First-principles data

orthorhombic Al3 Sb1 Te2 in Immm | r2SCAN meta-GGA | calculated bandgap energy: 0.00 eV
tetragonal Ni1 Ru2 in I4/mmm, lattice parameters set to Ru2Pt values | HSE03+SOC | calculated bandgap energy: 0.00 eV
AlNbO4 in P21/c | AM05 | calculated bandgap energy: 1.71 eV
monoclinic Co1 Te5 in P2/m, under 2 GPa | DFT (PBEsol) | calculated bandgap energy: 0.00 eV
RbNbSe3 in Cmc21 | r2SCAN meta-GGA (remark: doubtful: the gap is so narrow that the bands may be crossed or inverted) | calculated bandgap energy: 0.09 eV
rhombohedral Cd5 Hg3 S8 in R3m | HSE12s+SOC | calculated bandgap energy: 1.34 eV
orthorhombic Al1 La1 O8 Ta2 in Imm2 | HSE06 hybrid DFT | calculated bandgap energy: 4.53 eV
trigonal Hg1 Se1 in P3221, [1-100] axis strained uniaxially by -2.25% | SCAN0 | calculated bandgap energy: 2.84 eV [expt.: unstrained Hg1 Se1 (F-43m): band gap 0.0 eV (zero-gap material)]